We ran r²SCAN+SOC on a neutral Mg-on-Ba antisite (13-fold site) in Ba4MgIn (P4/mmm) (24-atom cell, from the pure elements) and found that its formation energy is 0.88 eV.
When a $\mathrm{V_{Al}}^{0}$ center in trititanium aluminide (P6$_{3}$/mmc, no. 194) (Al-rich case, periodic cell with 24 atoms) is calculated with r2SCAN, the formation energy is 4.18 eV.
We ran r2SCAN on a $\mathrm{Ta_{Nb}}^{0}$ center in TiTa$_{2}$NbC$_{3}$ (R3m, no. 160) (28 atoms per supercell, pure elements as reference) and found that its formation energy is 0.02 eV.
When a neutral C interstitial in RuCu5 (C2/m) (30-atom cell, Ru-rich) is calculated with HSE06 (remark: doubtful: it includes the strain energy of another functional's geometry), the formation energy is 1.36 eV.
When a $\mathrm{V_{C}}^{0}$ center (next to 2 C) in GeSi$_{8}$C$_{3}$ (Pmm2, no. 25) (48 atoms per supercell, pure elements as reference) is calculated with PBEsol (remark: doubtful), the formation energy is 1.23 eV.
We ran PET-MAD-S 1.6 (machine-learned potential) on a V(Ti)⁰ center in titanium tungsten molybdenum silicide (TiWMo₂Si₈) (P4/mmm) (48-atom supercell, elemental reference states) and found that its formation energy is 4.37 eV.
We ran r2SCAN on a neutral Sn-on-Sb antisite in Au5Sn2Sb2 (C2/m) (27-atom cell, from the pure elements) and found that its formation energy is -0.34 eV.
We ran HSE06 on a $\mathrm{Rh_{In}}^{0}$ center in Zr$_{2}$Rh$_{2}$In (P4/mbm, no. 127) (30 atoms per supercell, pure elements as reference) (remark: doubtful: it includes the strain energy of another functional's geometry) and found that its formation energy is 0.24 eV.
When a neutral Ge interstitial in MgAl2GeN4 (Pm) (32-atom cell, from the pure elements) is calculated with HSE06 (remark: doubtful: it includes the strain energy of another functional's geometry), the formation energy is 8.61 eV.
When a $\mathrm{V_{K}}^{0}$ center in KCu$_{4}$S$_{3}$ (P4/mmm, no. 123) (32 atoms per supercell, pure elements as reference) is calculated with PBEsol, the formation energy is 2.38 eV.
When a $\mathrm{V_{Cd}}^{0}$ center (site 4 of 5) in Cd$_{5}$ZnS$_{4}$Te$_{2}$ (P3m1, no. 156) (36 atoms per supercell, pure elements as reference) is calculated with r2SCAN, the formation energy is 1.66 eV.
When a $\mathrm{Li_{i}}^{0}$ center in Sc$_{3}$Cd$_{2}$InO$_{8}$ (Cm, no. 8) (28 atoms per supercell, pure elements as reference) is calculated with MS0 (remark: doubtful: it includes the strain energy of another functional's geometry), the formation energy is -0.13 eV.
When a neutral Fe vacancy in FeCo3 (R-3m) (36-atom cell, Fe-rich) is calculated with PBEsol, the formation energy is 1.87 eV.
When a $\mathrm{O_{i}}^{0}$ center in O$_{2}$I (P2$_{1}$/c, no. 14) (O-rich case, periodic cell with 24 atoms) is calculated with HSE06+D3(BJ) (remark: doubtful: it includes the strain energy of another functional's geometry), the formation energy is 0.47 eV.
When a $\mathrm{Mo_{W}}^{0}$ center (site 3 of 3) in WMo (Amm2, no. 38) (Mo-rich case, periodic cell with 36 atoms) is calculated with TM (remark: doubtful: it includes the strain energy of another functional's geometry), the formation energy is -0.01 eV.
When a $\mathrm{V_{Ru}}^{0}$ center in NbMo$_{2}$RuN$_{4}$ (P3m1, no. 156) (32 atoms per supercell, pure elements as reference) is calculated with SevenNet-l3i5 (machine-learned potential), the formation energy is -1.11 eV.
We ran PBEsol on a Rh(Ag)⁰ center in silver rhodium chloride (Ag₂RhCl₆) (R3̄) (36-atom supercell, elemental reference states) (remark: doubtful: it includes the strain energy of another functional's geometry) and found that its formation energy is -0.71 eV.
We ran PBEsol on a $\mathrm{Vac_{W}}^{0}$ center in V$_{2}$W$_{2}$CN$_{3}$ (Fmm2, no. 42) (24 atoms per supercell, pure elements as reference) and found that its formation energy is 3.02 eV.
We ran r2SCAN on a $\mathrm{V_{Sn}}^{0}$ center (site 2 of 4) in Sn$_{4}$GeSi$_{9}$ (Cm, no. 8) (42 atoms per supercell, pure elements as reference) and found that its formation energy is -0.19 eV.
When a $\mathrm{V_{O}}^{0}$ center (site 2 of 3) in Li$_{2}$MnTeO$_{6}$ (C2, no. 5) (30 atoms per supercell, pure elements as reference) is calculated with HSE06 (remark: doubtful: the cell isn't fully relaxed), the formation energy is 2.47 eV.
When a $\mathrm{Ag_{i}}^{0}$ center in Ag$_{11}$CuSn$_{3}$Sb (Pmm2, no. 25) (32 atoms per supercell, pure elements as reference) is calculated with HSE06 (remark: doubtful: it includes the strain energy of another functional's geometry), the formation energy is 1.74 eV.
When a neutral Ga vacancy in In3GaP4 (Pmm2) (32-atom cell, from the pure elements) is calculated with r2SCAN, the formation energy is 4.79 eV.
We ran PBEsol on a neutral Ti vacancy (next to 3 C and 3 N) in HfTi3C2N2 (R-3m) (32-atom cell, from the pure elements) and found that its formation energy is 6.54 eV.
We ran LDA on a $\mathrm{B_{Sb}}^{0}$ center (site 2 of 3) in B$_{6}$P$_{2}$AsSb$_{3}$ (P3m1, no. 156) (48 atoms per supercell, pure elements as reference) (remark: doubtful: it includes the strain energy of another functional's geometry) and found that its formation energy is 2.00 eV.
We ran LDA on a $\mathrm{V_{Al}}^{0}$ center (next to 4 Sb) in Al$_{5}$PAsSb$_{3}$ (R3m, no. 160) (40 atoms per supercell, pure elements as reference) (remark: doubtful) and found that its formation energy is 2.16 eV.
When a neutral Ca vacancy (3-fold site) in SrCa2Cu2 (Cc) (30-atom cell, from the pure elements) is calculated with PBEsol, the formation energy is 1.38 eV.
We ran r2SCAN on a neutral Pt vacancy (site 3 of 4) in CoPt9Cu2 (P4/mmm) (48-atom cell, from the pure elements) (remark: doubtful: the run may have ended in a false, metastable or unconverged electronic or spin state) and found that its formation energy is 1.72 eV.
When a $\mathrm{Hf_{Ni}}^{0}$ center (site 3 of 3) in YHf$_{2}$Ni$_{9}$ (C2/m, no. 12) (36 atoms per supercell, pure elements as reference) is calculated with HSE06 (remark: doubtful: it includes the strain energy of another functional's geometry), the formation energy is 0.64 eV.
When a $\mathrm{Zr_{Ge}}^{0}$ center in Zr$_{2}$Cu$_{2}$GeSiSb$_{2}$ (P$\bar{4}$m2, no. 115) (32 atoms per supercell, pure elements as reference) is calculated with LDA (remark: doubtful: it includes the strain energy of another functional's geometry), the formation energy is 1.80 eV.
When a $\mathrm{V_{C}}^{0}$ center (next to 2 Nb and 4 Ta) in HfTa$_{4}$Nb$_{2}$C$_{7}$ (C2/m, no. 12) (28 atoms per supercell, pure elements as reference) is calculated with PBEsol, the formation energy is 0.50 eV.
When a $\mathrm{V_{Hf}}^{0}$ center (site 1 of 2) in Hf$_{2}$Zr$_{2}$NbS$_{10}$ (P3m1, no. 156) (45 atoms per supercell, pure elements as reference) is calculated with r2SCAN (remark: doubtful: it includes the strain energy of another functional's geometry), the formation energy is 7.79 eV.
We ran OFR2 on a $\mathrm{V_{Ta}}^{0}$ center (site 2 of 4) in Ta$_{4}$NbCN$_{4}$ (P3m1, no. 156) (40 atoms per supercell, pure elements as reference) (remark: doubtful: it includes the strain energy of another functional's geometry) and found that its formation energy is 3.92 eV.